| crystal | space group | method | magnetization M [μ_B/atom] |
|---|---|---|---|
| RbFeF4 (rubidium iron tetrafluoride) | P-6m2 | r2SCAN+U | 0.00 |